Simulation summary

cubic pyrochlore scandium pyrogermanate; DFT (r2SCAN); bulk modulus 235 GPa
rhombohedral Bi8 Se9 [R-3m]; r²SCAN+rVV10; bulk modulus 35 GPa
hexagonal Cu3 Ga2 Sc1 [P63/mmc]; DFT (r2SCAN); bulk modulus 118 GPa
CaTiGeO5 [C2/c]; DFT (r2SCAN); bulk modulus 123 GPa
triclinic Cu4 Mg2 O21 V6 [P1]; r²SCAN+U; bulk modulus 74 GPa
orthorhombic Au2 Cd1 Ge1 S4 [Pna21]; DFT (r2SCAN); bulk modulus 23 GPa
tetragonal Ba4 O10 Sc3 [I4/mmm]; DFT (r2SCAN); bulk modulus 111 GPa
tetragonal Sn3 Sr5 [I4/mcm]; DFT (PBEsol); bulk modulus 28 GPa